First-principles data

r²SCAN+rVV10 gives FeVSe₂ (P4̄m2) an on-site magnetic moment m_Fe of 2.83 μ_B, an on-site magnetic moment m_V of -1.61 μ_B and an on-site magnetic moment m_Se of 0.06 μ_B.
r2SCAN meta-GGA gives Ca2MgSn (Fm-3m) a formation energy from the elements of -0.47 eV/atom.
r²SCAN+U gives K₂FeTeO₆ (R3̄m) a net magnetic moment μ of 0.00 μ_B/atom.
r2SCAN meta-GGA predicts that Sr2Pt2Sn (Immm) has a Sr 4d PDOS at EF (states/eV/Sr atom) of 0.32, a Pt 5d PDOS at EF (states/eV/Pt atom) of 0.32, a Sn 5s PDOS at EF (states/eV/Sn atom) of 0.039 and a Sn 5p PDOS at EF (states/eV/Sn atom) of 1.04.
r2SCAN meta-GGA predicts that Ti₄CrGa₃ (I4/mmm) has an absorptive part of the interband relative permittivity at 0.5 eV of 22, an absorptive part of the interband relative permittivity at 0.75 eV of 32, an absorptive part of the interband relative permittivity at 1 eV of 27, an absorptive part of the interband relative permittivity at 1.25 eV of 24, an absorptive part of the interband relative permittivity at 1.5 eV of 31 and an absorptive part of the interband relative permittivity at 2 eV of 29.
r²SCAN shifted to the HSE06 gap gives RbAcGeO₄ (P2₁/m) a long-wavelength refractive index of 1.71, a clamped-ion dielectric permittivity ε(∞) of 2.92, a refractive index at 589 nm of 1.73, an optical birefringence (λ → ∞) of 0.048, an optical birefringence at 589 nm of 0.050 and an Abbe number of 48.
r2SCAN meta-GGA predicts that Pd₈Ge₂Se (C2/m) (remark: metallic, and in good metals electrons carry most of the heat) has a B/G of 4.63, a longitudinal wave velocity of 4.24 km s⁻¹, a transverse sound velocity of 1.74 km s⁻¹, a Debye sound velocity vD of 1.97 km s⁻¹, a θD of 235 K and a minimum lattice thermal conductivity κ_min of 0.69 W/(m K).
r2SCAN meta-GGA gives Y₄Mg₅ (I4/mmm) a C_abs/V of a small sphere in water (400–700 nm) of 23 μm²/μm³ and a C_abs/V of a small sphere in water (700–1350 nm) of 4.9 μm²/μm³.
r²SCAN+rVV10 shifted to the HSE06 gap predicts that Rb₃Sm₂ErTe₆ (C2/m) (remark: 4f levels left out) has a computed blueshift of the absorption onset from the bandgap of 0.87 eV, a photon energy at which the direct absorption coefficient reaches 10 μm⁻¹ of 2.88 eV, an α at 589 nm (direct transitions only) of 0.00 per μm and a photovoltaic efficiency limit of a 0.5 μm film from direct optical transitions of 4.8 %.
r²SCAN + SOC predicts that CoPd₂ (Pnma) has a m_orb(Co) for M ∥ a of 0.086 μ_B and an orbital magnetic moment of cobalt with spins along c of 0.089 μ_B.
r²SCAN+rVV10 predicts that (AsCl₃)₃(Cl₂) (Cm) has a splitting of the top two valence bands of 0.20 eV.
r2SCAN meta-GGA predicts that La₆PtAg₅ (Cmmm) has a bulk modulus B of 60 GPa.